Relaxed structures from a DFT study of randomly placed Ti atoms on Sc sites in Al3Sc (Pm-3m); 5.8 per 100 lattice sites, or 23% of the Sc sites

They can include metastable forms, forms that only their symmetry keeps from distorting, and reference structures, such as a clean host or a free molecule. Many lattices were held, and may come from another functional. Learned potentials proposed many of the starting structures, and made any amorphous part.

A periodic cell (156 Al, 40 Sc and 12 Ti atoms), relaxed in PBEsol with the lattice free:
208
Lattice="-0.0001 8.0918 -12.1374 0.001 12.1342 8.0893 16.1376 0.0008 0.0007" pbc="T T T"
Al 2.048 8.096 -10.136
Al 6.027 8.1 -10.144
Al 10.077 8.099 -10.118
Al 14.122 8.098 -10.113
Al 0.013 10.138 -10.099
Al 4.042 10.091 -10.142
Al 8.055 10.139 -10.149
Al 12.098 10.119 -10.117
Al 2.032 6.068 -8.089
Al 6.048 6.068 -8.071
Al 10.074 6.07 -8.071
Al 14.12 6.067 -8.087
Sc 0.019 8.088 -8.093
Sc 4.046 8.099 -8.06
Sc 8.05 8.09 -8.097
Sc 12.095 8.099 -8.084
Al 2.01 10.14 -8.092
Al 6.051 10.112 -8.091
Al 10.068 10.113 -8.09
Al 14.149 10.139 -8.094
Ti 0.023 12.142 -8.102
Sc 4.054 12.129 -8.123
Sc 8.041 12.138 -8.082
Sc 12.088 12.133 -8.098
Al 14.15 14.137 -8.099
Al 0.011 6.071 -6.059
Al 12.085 6.072 -6.058
Al 2.024 8.101 -6.061
Al 14.131 8.103 -6.062
Al 0.015 10.143 -6.091
Al 12.101 10.114 -6.066
Al 2.031 12.147 -6.079
Al 10.078 12.127 -6.067
Al 14.148 12.137 -6.096
Al 0.024 14.134 -6.105
Al 4.024 14.149 -6.081
Al 8.048 14.161 -6.072
Al 12.113 14.154 -6.073
Al 2.048 16.168 -6.105
Al 6.014 16.178 -6.101
Al 10.084 16.19 -6.077
Al 14.131 16.182 -6.078
Al 2.047 4.042 -6.043
Al 10.056 4.042 -6.034
Al 6.051 4.058 -6.012
Al 4.053 6.04 -6.036
Al 8.055 6.068 -6.011
Al 6.075 8.08 -6.029
Al 10.049 8.084 -6.034
Al 4.036 10.144 -6.041
Al 8.056 10.088 -6.035
Al 6.021 12.136 -6.043
Sc 16.135 4.026 -4.051
Al 2.047 14.121 -4.06
Al 6.016 14.131 -4.056
Sc 0.025 16.159 -4.059
Sc 8.046 16.18 -4.057
Al 2.045 18.226 -4.056
Al 6.02 18.23 -4.059
Al 10.083 18.201 -4.057
Al 14.126 18.2 -4.055
Ti 4.037 4.049 -4.031
Ti 8.067 4.034 -4.039
Sc 12.093 4.045 -4.049
Al 2.048 6.045 -4.037
Al 6.073 6.045 -4.025
Al 10.028 6.07 -4.032
Al 14.127 6.075 -4.041
Sc 0.029 8.116 -4.029
Sc 4.036 8.089 -4.041
Ti 8.053 8.093 -4.025
Sc 12.103 8.097 -4.03
Al 2.049 10.15 -4.032
Al 6.047 10.112 -4.033
Al 10.06 10.09 -4.036
Al 14.129 10.12 -4.034
Sc 0.003 12.136 -4.039
Ti 4.031 12.13 -4.045
Sc 8.07 12.139 -4.037
Sc 12.111 12.129 -4.046
Al 10.088 14.159 -4.037
Al 14.127 14.153 -4.038
Sc 4.027 16.173 -4.047
Sc 12.112 16.173 -4.048
Al 12.087 2.005 -2.054
Al 0.014 2.017 -2.029
Al 4.051 2.033 -2.024
Al 8.052 2.072 -2.027
Al 2.054 4.047 -2.049
Al 14.123 4.04 -2.029
Al 6.067 4.058 -2.039
Al 10.028 4.052 -2.032
Al 8.049 6.048 -2.042
Al 0.019 6.071 -2.025
Al 4.059 6.067 -2.023
Al 12.079 6.067 -2.024
Al 2.052 8.103 -1.992
Al 6.051 8.077 -2.025
Al 10.051 8.08 -2.042
Al 14.128 8.108 -2.013
Al 0.015 10.143 -1.984
Al 4.037 10.112 -2.017
Al 8.054 10.088 -2.044
Al 12.106 10.137 -1.994
Al 2.028 12.126 -2.013
Al 6.022 12.118 -2.045
Al 10.103 12.134 -1.995
Al 14.124 12.137 -1.971
Al 0.003 14.128 -1.994
Al 4.027 14.126 -2.046
Al 12.11 14.131 -1.993
Al 8.066 14.156 -2.018
Al 2.02 16.172 -2.026
Al 6.046 16.183 -2.024
Al 10.083 16.172 -2.019
Al 14.127 16.163 -2.018
Al 0.011 18.197 -2.031
Al 4.036 18.231 -2.043
Al 8.057 18.202 -2.03
Al 12.103 18.202 -2.019
Sc 0.001 0.006 -0.008
Ti 4.041 0.014 -0.011
Sc 12.094 0.014 0
Al 2.051 2.003 -0.005
Al 6.049 2.033 -0.02
Al 14.125 2.027 -0.001
Al 10.053 2.052 -0.02
Sc 0.03 4.046 -0.015
Sc 12.101 4.041 -0.017
Sc 4.036 4.059 0.008
Ti 8.048 4.053 -0.01
Al 10.05 6.041 -0.021
Al 2.052 6.095 0.004
Al 6.051 6.071 -0.019
Al 14.125 6.065 0.003
Sc 0.005 8.09 0.012
Ti 4.044 8.076 -0.026
Sc 8.068 8.1 -0.001
Sc 12.093 8.088 -0.002
Al 2.032 10.111 0
Al 6.021 10.083 -0.009
Al 10.102 10.14 0.007
Al 14.122 10.163 0.012
Ti 0.026 12.13 0.011
Sc 4.047 12.141 0.019
Sc 8.046 12.125 0.004
Ti 12.086 12.136 -0.003
Al 2.003 14.132 0
Al 10.099 14.131 0.019
Al 14.121 14.107 0.013
Al 6.052 14.16 0.01
Sc 0.008 16.173 0.006
Sc 4.039 16.175 -0.01
Sc 8.063 16.178 0.012
Sc 12.096 16.17 0.025
Al 10.049 4.045 1.991
Al 14.152 4.045 2.038
Al 2.007 4.054 2.041
Al 6.072 4.053 1.987
Al 0.018 6.047 2.042
Al 8.052 6.048 1.991
Al 4.038 6.112 2.015
Al 12.101 6.061 2.012
Al 2.066 8.09 2.016
Al 6.006 8.083 2.011
Al 10.088 8.099 2.016
Al 14.117 8.109 2.015
Al 0.002 10.145 1.994
Al 4.032 10.061 2.013
Al 8.065 10.118 2.024
Al 12.108 10.166 2.019
Al 2.007 12.126 1.999
Al 6.05 12.135 2.028
Al 10.116 12.142 2.031
Al 14.104 12.136 2.003
Al 12.1 14.106 2.029
Al 16.132 14.121 2.001
Al 4.042 14.189 2.048
Al 14.116 16.156 2.024
Al 8.068 14.175 2.055
Al 2.031 6.068 4.04
Al 6.022 6.09 4.032
Al 10.077 6.065 4.032
Sc 0.004 8.114 4.026
Ti 4.031 8.084 4.043
Sc 8.065 8.091 4.029
Sc 12.111 8.087 4.027
Al 2.052 10.088 4.034
Al 6.018 10.086 4.039
Al 10.105 10.141 4.034
Al 14.102 10.147 4.025
Sc 0.034 12.129 4.044
Sc 4.039 12.138 4.026
Al 14.098 14.122 4.026
Al 2.052 14.178 4.045
Al 10.075 14.158 4.044
Sc 8.038 12.138 4.054
Ti 12.095 12.146 4.052
Al 6.045 14.209 4.063
Al 12.105 10.137 6.038
Al 10.098 12.146 6.035
Al 14.102 12.133 6.04
Al 0.013 10.111 6.063
Al 4.033 10.112 6.059
Al 8.056 10.11 6.057
Al 2.058 12.136 6.086
Al 6.018 12.152 6.083
Sc 8.069 12.138 8.062

A periodic cell (156 Al, 40 Sc and 12 Ti atoms), relaxed in PBEsol with the lattice free:
208
Lattice="-12.1278 -8.0857 -4.0417 -8.0865 4.0413 12.1324 -4.0408 12.1281 -8.088" pbc="T T T"
Al -14.129 4.057 -10.135
Al -12.135 6.04 -10.132
Al -10.101 8.067 -10.1
Al -14.147 2.019 -8.087
Sc -16.157 4.041 -8.091
Sc -12.139 4.061 -8.067
Al -10.081 6.035 -8.074
Al -14.172 6.095 -8.096
Sc -12.127 8.074 -8.102
Sc -8.075 8.063 -8.078
Al -6.064 10.1 -8.097
Al -10.1 0.01 -6.068
Al -12.121 2.022 -6.069
Al -8.067 2.08 -6.062
Al -18.185 4.041 -6.065
Al -10.064 4.049 -6.059
Al -14.152 4.051 -6.062
Al -8.073 6.005 -6.058
Al -16.163 6.096 -6.091
Al -6.061 8.046 -6.066
Al -14.153 8.103 -6.069
Al -8.093 10.1 -6.064
Al -4.034 10.105 -6.068
Al -6.059 12.147 -6.064
Al -12.141 -2.047 -6.037
Al -14.174 -0.021 -6.04
Al -16.171 1.991 -6.039
Al -12.121 6.09 -6.038
Al -10.124 8.07 -6.04
Ti -12.134 -4.035 -4.051
Al -6.066 2.078 -4.057
Al -6.057 6.002 -4.051
Al -14.124 6.095 -4.053
Al -10.103 6.058 -4.053
Ti -12.135 8.091 -4.055
Sc -4.047 8.068 -4.058
Al -14.141 -2.024 -4.036
Al -10.134 -2.047 -4.027
Ti -16.157 -0.024 -4.041
Sc -12.112 0.009 -4.048
Sc -8.092 -0.002 -4.044
Al -18.165 1.991 -4.042
Al -14.174 1.991 -4.036
Al -10.078 2.046 -4.046
Sc -12.136 4.021 -4.047
Ti -8.095 4.044 -4.03
Ti -4.036 4.048 -4.026
Sc -16.161 4.064 -4.045
Al -2.051 6.033 -4.034
Al -18.191 6.071 -4.04
Sc -16.177 8.09 -4.035
Sc -8.061 8.07 -4.044
Al -10.132 10.078 -4.044
Al -6.058 10.104 -4.033
Sc -8.087 12.126 -4.037
Al -18.166 -0.003 -2.05
Al -4.049 2.055 -2.051
Al -6.063 4.046 -2.065
Al -12.12 6.085 -2.059
Al -14.119 8.103 -2.055
Al -10.134 8.084 -2.059
Al -12.122 -6.014 -2.028
Al -14.093 -4.025 -2.023
Al -10.157 -4.038 -2.024
Al -16.146 -1.997 -2.046
Al -12.128 -2.04 -2.005
Al -8.107 -2.025 -2.017
Al -14.135 -0.014 -2.023
Al -10.131 -0.012 -1.996
Al -6.067 0.017 -2.028
Al -16.16 1.991 -2.042
Al -12.129 1.995 -2
Al -8.083 2.043 -2.045
Al -18.185 4.041 -2.015
Al -14.147 4.033 -2.021
Al -10.089 4.044 -2.049
Al -2.024 4.053 -2.016
Al -8.081 6.037 -2.05
Al -20.22 6.087 -1.998
Al -16.17 6.071 -2.014
Al -4.041 6.054 -2.02
Al -18.212 8.091 -1.994
Al -6.037 8.069 -2
Al -16.157 10.129 -2.046
Al -12.131 10.11 -2.032
Al -8.092 10.101 -2.022
Al -10.134 12.124 -1.997
Al -14.119 -6.034 -0.01
Sc -16.157 -4.024 -0.01
Ti -12.123 -4.043 0.006
Al -14.085 -2.016 -0.007
Al -10.16 -2.029 0.004
Al -6.065 -2.029 0.01
Sc -16.153 -0.012 0.01
Ti -12.121 0.001 -0.016
Sc -8.097 -0.011 0.005
Sc -4.036 0.016 -0.008
Sc -0.009 -0.004 -0.004
Al -18.183 2.018 -0.005
Al -14.116 1.992 0.005
Al -10.136 1.996 0.003
Al -6.07 2.025 -0.016
Al -1.995 2.057 0.004
Sc -20.224 4.026 -0.002
Sc -16.158 4.044 0.008
Sc -8.091 4.045 -0.002
Sc -4.045 4.042 0.008
Sc -12.127 4.056 -0.003
Al -22.214 6.084 -0.005
Al -18.209 6.095 0.016
Al -14.146 6.068 0.008
Al -10.114 6.064 -0.012
Al -6.043 6.085 -0.011
Ti -20.218 8.094 0.004
Sc -16.135 8.105 -0.012
Sc -12.134 8.08 -0.001
Sc -8.114 8.079 -0.014
Al -18.209 10.075 0.008
Al -14.114 10.13 -0.002
Al -10.14 10.127 -0.004
Ti -12.131 12.116 0.003
Sc -8.075 12.126 0.003
Al -10.13 14.131 0.005
Al -14.117 -4.023 1.994
Al -8.105 -2.054 2.038
Al -16.143 -2.02 2.022
Al -12.119 -2.003 2.003
Al -18.186 0.001 2.024
Al -14.09 -0.008 2.025
Al -10.161 -0.016 2.02
Al -6.065 -0.012 2.019
Al -20.225 2.019 2.026
Al -16.148 2.016 2.028
Al -12.129 1.974 2.024
Al -8.11 2.019 2.017
Al -4.026 2.028 2.026
Al -22.235 4.033 2.026
Al -14.142 4.04 2.029
Al -10.122 4.033 2.025
Al -18.189 4.065 2.029
Al -6.069 4.054 2.023
Al -20.203 6.091 2.006
Al -16.172 6.099 2.048
Al -8.091 6.067 2.019
Al -18.19 8.08 2.026
Al -10.137 8.092 2.043
Al -12.134 10.102 2.028
Al -8.09 10.099 2.014
Al -14.121 12.111 2.008
Al -10.135 12.127 2.001
Al -12.124 14.123 1.999
Al -12.139 6.089 2.051
Al -14.144 8.091 2.071
Al -16.161 10.071 2.053
Sc -16.159 -4.035 4.035
Al -14.119 -1.997 4.037
Al -10.111 -2.019 4.031
Sc -20.214 -0.001 4.042
Sc -8.092 0.001 4.025
Al -14.12 1.991 4.041
Al -10.142 1.99 4.045
Sc -8.109 4.036 4.048
Al -18.168 6.097 4.043
Al -6.064 6.065 4.033
Ti -16.176 8.094 4.04
Ti -12.125 8.087 4.034
Sc -8.083 8.089 4.042
Al -10.139 10.077 4.044
Al -18.19 -2.022 4.065
Sc -16.172 -0.012 4.054
Ti -12.121 -0.016 4.058
Al -18.189 2.022 4.054
Al -6.067 2.024 4.056
Sc -20.221 4.039 4.055
Sc -16.153 4.048 4.054
Sc -12.138 4.052 4.057
Al -14.151 6.125 4.068
Al -10.139 6.092 4.056
Al -14.146 10.045 4.061
Sc -12.13 12.12 4.06
Al -14.123 -0.01 6.049
Al -12.121 1.987 6.049
Al -18.174 -4.041 6.092
Al -20.215 -1.991 6.099
Al -16.176 -2.045 6.098
Al -18.216 -0.007 6.102
Al -10.105 -0.007 6.065
Al -16.168 2.018 6.07
Al -8.096 1.995 6.093
Al -4.045 2.025 6.063
Al -10.117 4.04 6.07
Al -6.069 4.034 6.067
Al -14.149 4.071 6.073
Al -12.152 6.124 6.073
Al -8.105 6.066 6.064
Al -14.151 8.082 6.072
Al -10.16 8.085 6.068
Al -12.147 10.042 6.068
Al -18.198 -2.016 8.097
Sc -16.163 0.002 8.098
Sc -12.135 -0.027 8.103
Al -14.147 2.019 8.086
Al -10.085 1.989 8.084
Sc -12.131 4.042 8.076
Sc -8.095 4.065 8.099
Al -10.139 6.096 8.088
Al -12.121 2.014 10.112
Al -10.111 4.049 10.105

A periodic cell (156 Al, 40 Sc and 12 Ti atoms), relaxed in PBEsol with the lattice free:
208
Lattice="-4.0474 12.131 0.0014 0.0005 -0.0016 -16.167 -16.1813 -4.0409 0.0001" pbc="T T T"
Al -10.126 2.017 -16.158
Al -6.096 2.044 -16.163
Ti -16.161 4.02 -16.159
Sc -12.152 4.045 -16.164
Sc -4.029 4.048 -16.161
Al -6.098 6.037 -16.15
Ti -16.187 8.097 -16.155
Al -10.122 10.109 -16.164
Al -6.063 10.113 -16.162
Sc -4.051 0.005 -16.149
Al -10.094 6.04 -16.148
Al -12.144 -1.988 -14.174
Al -8.115 -2.025 -14.158
Al -10.167 0.008 -14.158
Al -16.161 2.011 -14.157
Al -12.141 1.981 -14.159
Al -8.112 2.061 -14.154
Al -18.168 4.041 -14.179
Al -14.184 4.029 -14.18
Al -10.078 4.041 -14.151
Al -6.125 4.052 -14.151
Al -16.183 6.065 -14.199
Al -12.133 6.065 -14.156
Al -4.053 6.062 -14.153
Al -18.171 8.104 -14.178
Al -14.198 8.1 -14.181
Al -4.032 10.104 -14.156
Al -16.148 -1.994 -14.134
Al -14.13 0.001 -14.139
Al -6.078 0.009 -14.149
Al -2.01 0.001 -14.146
Al -4.051 2.033 -14.148
Al -1.986 4.048 -14.134
Al -8.099 6.039 -14.127
Al -10.093 8.069 -14.127
Al -6.096 8.069 -14.125
Al -8.09 10.087 -14.12
Al -10.148 -1.994 -12.15
Sc -8.098 -0.005 -12.15
Al -10.123 2.026 -12.15
Sc -12.151 4.043 -12.161
Al -14.148 -1.967 -12.148
Ti -16.173 0.004 -12.146
Ti -12.126 0.012 -12.142
Sc -4.048 0.023 -12.134
Al -18.17 1.995 -12.138
Al -14.157 1.973 -12.149
Al -1.987 2.05 -12.131
Al -6.102 2.051 -12.14
Sc -16.169 4.043 -12.138
Ti -8.108 4.029 -12.132
Sc -4.054 4.053 -12.14
Al -18.196 6.063 -12.145
Al -14.165 6.066 -12.146
Al -10.076 6.061 -12.14
Al -6.122 6.063 -12.139
Sc -20.204 8.086 -12.144
Sc -16.189 8.092 -12.139
Sc -12.16 8.087 -12.149
Ti -8.094 8.09 -12.132
Sc -4.028 8.067 -12.145
Al -10.099 10.085 -12.129
Al -6.085 10.084 -12.129
Al -14.156 0.003 -10.158
Al -8.1 6.064 -10.158
Al -16.165 -1.994 -10.134
Al -12.146 -1.989 -10.139
Al -8.096 -2.022 -10.116
Al -10.142 0.012 -10.142
Al -6.076 0 -10.116
Al -2.011 0.003 -10.117
Al -16.168 1.99 -10.133
Al -12.139 2.003 -10.146
Al -8.109 2.041 -10.14
Al -4.042 2.031 -10.115
Al -18.197 4.032 -10.11
Al -14.155 4.029 -10.115
Al -10.102 4.046 -10.146
Al -1.991 4.042 -10.129
Al -6.1 4.054 -10.136
Al -16.181 6.066 -10.108
Al -12.126 6.065 -10.119
Al -4.052 6.062 -10.114
Al -18.201 8.106 -10.111
Al -14.167 8.098 -10.112
Al -10.098 8.078 -10.137
Al -6.092 8.078 -10.137
Al -8.092 10.086 -10.136
Al -4.049 10.104 -10.112
Sc -16.167 -4.035 -8.076
Al -14.153 -2.016 -8.083
Al -10.121 -2.014 -8.075
Sc -16.161 0.003 -8.06
Sc -12.144 0.003 -8.084
Sc -8.105 0.003 -8.087
Sc -4.043 -0.001 -8.103
Al -18.196 2.017 -8.078
Al -14.155 2.02 -8.08
Al -10.124 2.02 -8.094
Al -6.073 2.019 -8.084
Al -2.014 2.024 -8.081
Sc -16.171 4.035 -8.085
Sc -12.144 4.033 -8.087
Sc -8.101 4.041 -8.086
Sc -4.044 4.041 -8.09
Al -18.196 6.067 -8.066
Al -14.163 6.065 -8.065
Al -10.123 6.066 -8.1
Al -6.072 6.065 -8.099
Sc -16.183 8.1 -8.084
Sc -12.147 8.092 -8.079
Sc -8.096 8.09 -8.078
Sc -4.041 8.085 -8.082
Al -10.12 10.113 -8.082
Al -6.066 10.111 -8.084
Al -8.097 2.01 -6.055
Al -10.128 4.037 -6.054
Al -6.068 4.033 -6.057
Al -8.097 6.061 -6.058
Al -4.034 6.069 -6.055
Al -10.124 8.098 -6.051
Al -6.067 8.097 -6.054
Al -16.168 -2.025 -6.045
Al -12.134 -2.018 -6.011
Al -8.105 -2.017 -6.048
Al -14.131 0.002 -6.02
Al -10.145 -0.005 -6.029
Al -6.053 0 -6.035
Al -2.036 0.001 -6.034
Al -16.17 2.041 -6.022
Al -12.147 2.006 -6.025
Al -4.044 1.999 -6.036
Al -14.182 4.048 -6.023
Al -2.016 4.04 -6.048
Al -18.171 4.052 -6.027
Al -16.177 6.065 -6.01
Al -12.16 6.068 -6.047
Al -18.168 8.086 -6.027
Al -14.192 8.09 -6.024
Al -8.094 10.136 -6.034
Al -4.031 10.111 -6.048
Al -14.095 -2.022 -4.016
Al -10.174 -2.02 -4.014
Sc -16.167 -0.014 -4.017
Ti -12.142 0.017 -4.026
Sc -8.118 -0.001 -4.014
Ti -4.05 0.003 -4.03
Al -18.171 2.049 -4.025
Al -14.157 2.026 -4.018
Al -10.149 1.999 -4.017
Al -6.051 1.998 -4.03
Al -2.037 1.997 -4.036
Ti -16.168 4.034 -4.031
Sc -8.101 4.024 -4.035
Sc -12.149 4.053 -4.006
Sc -4.039 4.056 -4.025
Al -18.14 6.065 -4.015
Al -14.217 6.068 -4.015
Al -10.125 6.063 -4.027
Al -6.069 6.063 -4.028
Sc -20.187 8.087 -4.02
Ti -16.182 8.088 -4.037
Sc -12.161 8.094 -4.016
Sc -8.095 8.078 -4.028
Sc -4.036 8.102 -4.021
Al -10.103 10.135 -4.035
Al -6.084 10.136 -4.035
Al -16.147 -2.027 -2.018
Al -12.135 -2.018 -2.011
Al -8.127 -2.024 -2.01
Al -14.101 -0.002 -2.016
Al -10.176 -0.008 -2.004
Al -6.056 0.009 -2.031
Al -2.035 0.001 -2.035
Al -12.146 1.986 -2.006
Al -8.105 2.035 -1.989
Al -4.051 2.003 -2.033
Al -16.165 2.062 -2.016
Al -10.103 4.031 -1.986
Al -6.092 4.035 -1.991
Al -2.013 4.048 -2.017
Al -18.143 4.061 -2.012
Al -14.211 4.053 -2.01
Al -8.095 6.034 -1.991
Al -16.18 6.066 -2.013
Al -12.171 6.07 -2.008
Al -4.034 6.071 -2.01
Al -18.132 8.087 -2.01
Al -14.229 8.091 -2.011
Al -10.124 8.089 -2.013
Al -6.067 8.089 -2.013
Al -8.094 10.14 -2.038
Al -4.01 10.111 -2.011
Sc -16.154 -4.032 -0.006
Al -14.096 -2.013 -0.003
Al -10.177 -2.017 -0.008
Sc -16.156 -0.01 -0.021
Ti -12.144 0.026 0.002
Sc -8.109 -0.009 0.002
Al -18.167 2.045 -0.004
Al -14.156 2.018 -0.001
Al -2.012 2.022 0.001
Ti -8.109 4.029 -0.005
Al -18.146 6.067 -0.016
Al -14.216 6.067 -0.018
Sc -12.151 8.085 -0.001
Sc -8.094 8.096 -0.005
Sc -4.047 8.084 0.002
